First-principles data

Task: estimate the LAK on r2SCAN geometries result for an O atom (bonded to 1 In, 1 Ga and 1 Zn; to 1 In, 1 Ga and 2 Zn without the defect; 2.66 Å from the defect) at an O vacancy holding one H (charge +1; as H on metal; the missing O was bonded to 1 In, 1 Ga and 1 Zn; nearest metals Ga at 1.7 Å, Zn at 2.1 Å, In at 2.3 Å, Zn at 2.8 Å and Zn at 3.0 Å) in InGaZnO4 in the amorphous state (remark: such values missed their lab check; a learned potential made the glass; the sign means little, as η is near 1).
Answer: C_Q(¹⁷O) 2.49 MHz